Compound  Symmetry  Theory  Remark  Energy of formation [eV/atom]
Mg5Zn3Se6Te2  P1, no. 1  PBE  doubtful: it includes the strain energy of another functional's geometry  -0.94